| crystal | symmetry | method | remark | mixing energy relative to Cu<sub>2</sub>CdSiS<sub>4</sub> and Cu<sub>2</sub>CdSiTe<sub>4</sub> in the I-42m structure [meV per atom] |
|---|---|---|---|---|
| Cu<sub>2</sub>CdSiTe<sub>2</sub>S<sub>2</sub> | Fmm2 | LDA | doubtful: it includes the strain energy of another functional's geometry | 57.39 |